Calculated properties

Calculations on a freestanding sheet of C (both in-plane lattice constants changed by +2%) with HSE06 (remark: doubtful) yield a work function Φ of 4.4 eV.
Calculations on a freestanding sheet of SnVTiS₆ with r2SCAN yield a work function Φ of 6.0 eV.
Calculations on a freestanding sheet of Re₂SSe₃ with PW91 (remark: doubtful) yield a work function Φ of 4.2 eV.
With RPBE+SOC, we obtain for a freestanding sheet of NbSSe (uniaxially strained in-plane by +1.5%, normal to a shortest lattice vector) (remark: doubtful) a work function Φ of 5.5 eV.
With LDA, we obtain for a freestanding sheet of TiSSe (remark: doubtful) a work function Φ of 5.7 eV.
With PBE, we obtain for a freestanding sheet of ZrHfSe₂Te₂ a work function Φ of 4.9 eV.
With HSE06, we obtain for a freestanding sheet of TiTe₂ (remark: doubtful: this k-mesh is coarse for a metal) a work function Φ of 4.8 eV.
Calculations on a freestanding sheet of MoTaS₄ (uniaxially strained in-plane by -0.5%, normal to a shortest lattice vector) with PBE yield a work function Φ of 6.0 eV.
Calculations on a freestanding sheet of NbOSe with PBE (remark: doubtful) yield a work function Φ of 5.3 eV.
With PBE, we obtain for a sheet of Pd2SeTe (on the lattice of Ni2SeTe) (remark: doubtful) a work function Φ of 5.0 eV.
Calculations on a freestanding sheet of GeSc₂SeTe₃ (both in-plane lattice constants changed by -0.5%) with LDA+SOC (remark: doubtful) yield a work function Φ of 4.9 eV.
With PBE, we obtain for a freestanding sheet of VCl₃ a work function Φ of 5.8 eV.
Calculations on a freestanding sheet of SnHfS₂Se₂ (uniaxially strained in-plane by -2%, normal to a shortest lattice vector) with RPBE (remark: doubtful) yield a work function Φ of 5.9 eV.
Calculations on a freestanding sheet of TaTe₂ with PBEsol yield a work function Φ of 4.5 eV.
Calculations on a freestanding sheet of TaSe₂ (both in-plane lattice constants changed by -1.2%) with PBE+SOC yield a work function Φ of 5.3 eV.
With vdW-DF-cx, we obtain for a freestanding sheet of Bi₂ZrHfBr₂ a work function Φ of 4.4 eV.